Computed values

Within r2SCAN, Ag on Zn's site next to interstitial H in zinc-blende ZnS [F-43m] (charge 0, atom: S with 1 H at 1.37 Å and 3 Zn at 2.39 Å, 1.4 Å from the defect) is found to have a net Bader charge on S in the ground state of -0.52 e and a change in S Bader charge relative to the perfect crystal of 0.42 e.